{"compound": "ZnSiO3 (0 0 1) surface", "space_group": "C2/m, no. 12", "system": "11.0 Å thick film", "method": "PBE", "electron affinity (EA) [eV]": 4.65}
{"compound": "ordered ZnSe0.5S0.5", "space_group": "P-4m2, no. 115", "method": "PBE", "D_calc [g cm⁻³]": 4.596, "average nearest-neighbour interatomic distance [Å]": 2.400, "average nearest-neighbor distance around S (CN = 4) [Å]": 2.379, "average nearest-neighbor distance around Se (CN = 4) [Å]": 2.464}